Calculated properties

Q: What does r2SCAN give for the NaInSn2 (010) surface (space group P212121, orthorhombic)?
A: The surface formation energy is 0.52 J m⁻².

Q: What does r2SCAN give for ScNb3O9 (space group C2/c, monoclinic)?
A: The B0 is 21 GPa.

Task: estimate the HSE06 with spin-orbit coupling where it matters, at 300 K result for AcAlO3 (space group Pm-3m).
Answer: electron density-of-states effective mass (HSE06) 0.68 m_e

Q: What does r2SCAN+U give for spinel cadmium chromite?
A: The calculated Eg^dir is 2.61 eV and the calculated SOC-corrected band gap is 2.52 eV.

Measurements on GeS2 (phase not stated) find a band gap of 3.4 eV.
Task: estimate the GW (G0W0 from r2SCAN) result for tetragonal germanium disulfide (space group I-42d, tetragonal) (start: r²SCAN).
Answer: calculated bandgap energy 4.09 eV

Q: What does G0W0 from r2SCAN give for Sr2O(CN2) (space group R-3m, rhombohedral)?
A: The calculated electronic energy gap Eg in the G0W0 approximation is 5.88 eV.

Q: What does the study of doping limits (r2SCAN, against HSE06's band edges) give for Ba3Ir(CN)3 (space group P63/m, hexagonal)?
A: The p-type pinning level E_pin − E_VBM is -0.24 eV.

Q: What does r2SCAN give for Li2SrSiS4 (space group I-42m, tetragonal)?
A: The shear modulus G is 27 GPa and the elastic modulus is 68 GPa.